{"compound": "alpha-Ga2O3", "system": "Sb_Ga defect, charge +2, no free-carrier scattering, 1e20 defects/cm³, averaged over directions", "method": "HSE06 (partly with r²SCAN force constants) + T-matrix and Boltzmann transport", "remark": "the same calculation in r2SCAN missed its lab check on dopants that give free carriers", "lattice thermal conductivity at 300 K (with only the defect's mass change) [W/(m K)]": 14.1}
{"compound": "3C-SiC", "system": "Ca_C defect, charge +3, 1 unpaired electron, Ca relaxed off the site, no free-carrier scattering, 1e20 defects/cm³", "method": "HSE06 (partly with r²SCAN force constants) + T-matrix and Boltzmann transport", "remark": "the same calculation in r2SCAN missed its lab check on dopants that give free carriers; the defect's scattering is probably a little low; leaves out scattering by the defect's spin or reorientation; may not be converged in the phonon mesh; from a small supercell, whose images affect the defect strongly", "lattice thermal conductivity at 300 K (with only the defect's force-constant change) [W/(m K)]": 174}
{"compound": "C", "space_group": "Fd-3m", "system": "Sb_C defect, neutral, 1 unpaired electron", "method": "PBEsol (partly with r²SCAN force constants) + T-matrix and Boltzmann transport", "remark": "the same calculation in r2SCAN missed its lab check; leaves out scattering by the defect's spin or reorientation; rough, as it's largely extrapolated to long waves; rough, as its electronic state depends on the k-points; the force constants are rough; sensitive to a small gap between the defect's levels", "lattice thermal conductivity at 300 K (1e21 defects/cm³) [W/(m K)]": 107}
{"compound": "BN", "space_group": "F-43m", "system": "La_B defect, neutral, 1e20 defects/cm³", "method": "HSE06 (partly with r²SCAN force constants) + T-matrix and Boltzmann transport", "remark": "the same calculation in r2SCAN missed its lab check; from a small supercell, whose images affect the defect strongly", "lattice thermal conductivity at 300 K (free paths limited by boundaries to 20 nm) [W/(m K)]": 53.7, "lattice thermal conductivity at 300 K (free paths limited by boundaries to 100 nm) [W/(m K)]": 123, "lattice thermal conductivity at 300 K (free paths limited by boundaries to 1000 nm) [W/(m K)]": 193}
{"compound": "bixbyite In2O3", "space_group": "Ia-3", "system": "P on In's site, C2-symmetric In site, charge +2, no free-carrier scattering", "method": "PBEsol (partly with r²SCAN force constants) + T-matrix and Boltzmann transport", "remark": "the same calculation in r2SCAN missed its lab check on dopants that give free carriers; the defect's scattering is probably a little low", "lattice thermal conductivity at 300 K (1e17 defects/cm³) [W/(m K)]": 12.8, "lattice thermal conductivity at 300 K (1e18 defects/cm³) [W/(m K)]": 12.7, "lattice thermal conductivity at 300 K (1e19 defects/cm³) [W/(m K)]": 11.7, "lattice thermal conductivity at 300 K (1e20 defects/cm³) [W/(m K)]": 8.01}
{"compound": "wurtzite BeO", "system": "N_O defect, charge -1, no free-carrier scattering, 1e20 defects/cm³", "method": "r²SCAN + T-matrix and Boltzmann transport", "remark": "this method missed its lab check on dopants that give free carriers; the defect's scattering is probably a little low; the change in the bonds probably reaches beyond the atoms calculated", "lattice thermal conductivity at 300 K (perpendicular to c) [W/(m K)]": 300, "lattice thermal conductivity at 300 K (along c) [W/(m K)]": 295}
{"compound": "alpha-Al2O3", "system": "C_O defect, charge -1, 1 unpaired electron, no free-carrier scattering, 1e20 defects/cm³", "method": "PBEsol (partly with r²SCAN force constants) + T-matrix and Boltzmann transport", "remark": "the same calculation in r2SCAN missed its lab check on dopants that give free carriers; the defect's scattering is probably a little low; leaves out scattering by the defect's spin or reorientation", "lattice thermal conductivity at 300 K (perpendicular to c) [W/(m K)]": 33.7, "lattice thermal conductivity at 300 K (along c) [W/(m K)]": 34.5}
{"compound": "MgO", "space_group": "Fm-3m", "system": "Al_i defect, charge +3, no free-carrier scattering", "method": "r²SCAN + T-matrix and Boltzmann transport", "remark": "this method missed its lab check on dopants that give free carriers; the defect's scattering is probably a little low", "lattice thermal conductivity at 300 K (1e17 defects/cm³) [W/(m K)]": 53.7, "lattice thermal conductivity at 300 K (1e18 defects/cm³) [W/(m K)]": 53.3, "lattice thermal conductivity at 300 K (1e19 defects/cm³) [W/(m K)]": 49.3, "lattice thermal conductivity at 300 K (1e20 defects/cm³) [W/(m K)]": 31.6, "lattice thermal conductivity at 300 K (1e21 defects/cm³) [W/(m K)]": 13.1}
{"compound": "diamond cubic Si", "system": "Na_i defect, charge +1, no free-carrier scattering, 1e20 defects/cm³", "method": "HSE06 (partly with r²SCAN force constants) + T-matrix and Boltzmann transport", "remark": "the same calculation in r2SCAN missed its lab check on dopants that give free carriers", "lattice thermal conductivity at 300 K (with only the defect's force-constant change, as if it had no mass) [W/(m K)]": 129}
{"compound": "wurtzite ZnO", "space_group": "P63mc", "system": "Ga on Zn's site, charge +1, no free-carrier scattering, 1e20 defects/cm³", "method": "HSE06 (partly with r²SCAN force constants) + T-matrix and Boltzmann transport", "remark": "the same calculation in r2SCAN missed its lab check on dopants that give free carriers; the defect's scattering is probably a little low", "lattice thermal conductivity at 300 K (perpendicular to c) [W/(m K)]": 49.5, "lattice thermal conductivity at 300 K (along c) [W/(m K)]": 51.1}
{"compound": "wurtzite AlN", "system": "Fe_Al defect, charge +1, 4 unpaired electrons, no free-carrier scattering, 1e20 defects/cm³", "method": "r²SCAN + T-matrix and Boltzmann transport", "remark": "this method missed its lab check on dopants that give free carriers; the defect's scattering is probably a little low; leaves out scattering by the defect's spin or reorientation; sensitive to a small gap between the defect's levels", "lattice thermal conductivity at 300 K (perpendicular to c) [W/(m K)]": 153, "lattice thermal conductivity at 300 K (along c) [W/(m K)]": 151}
{"compound": "ZnInGaO4", "space_group": "R3m", "system": "Sb on Zn's site, ordered model, charge +3, no free-carrier scattering, averaged over directions", "method": "PBEsol (partly with r²SCAN force constants) + T-matrix and Boltzmann transport", "remark": "the same calculation in r2SCAN missed its lab check on dopants that give free carriers; the defect's scattering is probably a little low; the real, disordered material conducts heat much less well", "lattice thermal conductivity at 300 K (1e17 defects/cm³) [W/(m K)]": 23.2, "lattice thermal conductivity at 300 K (1e18 defects/cm³) [W/(m K)]": 23.1, "lattice thermal conductivity at 300 K (1e19 defects/cm³) [W/(m K)]": 22.2, "lattice thermal conductivity at 300 K (1e20 defects/cm³) [W/(m K)]": 17.4, "lattice thermal conductivity at 300 K (1e21 defects/cm³) [W/(m K)]": 9.33}
{"compound": "zinc-blende GeSi", "system": "Y_Si defect, ordered model, charge +1, Y relaxed off the site, no free-carrier scattering, 1e20 defects/cm³", "method": "r²SCAN + T-matrix and Boltzmann transport", "remark": "this method missed its lab check on dopants that give free carriers; rough, as its electronic state depends on the k-points; the real, disordered material conducts heat much less well; sensitive to a small gap between the defect's levels", "lattice thermal conductivity at 300 K (free paths limited by boundaries to 20 nm) [W/(m K)]": 6.47, "lattice thermal conductivity at 300 K (free paths limited by boundaries to 100 nm) [W/(m K)]": 11.3, "lattice thermal conductivity at 300 K (free paths limited by boundaries to 1000 nm) [W/(m K)]": 17.0}
{"compound": "wurtzite GaN", "space_group": "P63mc", "system": "Cu_i defect, charge +1, no free-carrier scattering, 1e20 defects/cm³, averaged over directions", "method": "PBEsol (partly with r²SCAN force constants) + T-matrix and Boltzmann transport", "remark": "the same calculation in r2SCAN missed its lab check on dopants that give free carriers; the defect's scattering is probably a little low", "lattice thermal conductivity at 300 K (free paths limited by boundaries to 20 nm) [W/(m K)]": 14.8, "lattice thermal conductivity at 300 K (free paths limited by boundaries to 100 nm) [W/(m K)]": 30.4, "lattice thermal conductivity at 300 K (free paths limited by boundaries to 1000 nm) [W/(m K)]": 56.1}
{"compound": "rutile GeO2", "space_group": "P42/mnm", "system": "As_Ge defect, charge +1, no free-carrier scattering, 1e20 defects/cm³, averaged over directions", "method": "PBEsol (partly with r²SCAN force constants) + T-matrix and Boltzmann transport", "remark": "the same calculation in r2SCAN missed its lab check on dopants that give free carriers; the change in the bonds probably reaches beyond the atoms calculated", "lattice thermal conductivity at 300 K (with only the defect's mass change) [W/(m K)]": 44.9}
{"compound": "sphalerite ZnSe", "system": "Mg_Zn defect, neutral, 1e20 defects/cm³", "method": "PBEsol (partly with r²SCAN force constants) + T-matrix and Boltzmann transport", "remark": "the same calculation in r2SCAN missed its lab check", "lattice thermal conductivity at 300 K (with only the defect's mass change) [W/(m K)]": 17.1, "lattice thermal conductivity at 300 K (with only the defect's force-constant change) [W/(m K)]": 17.0}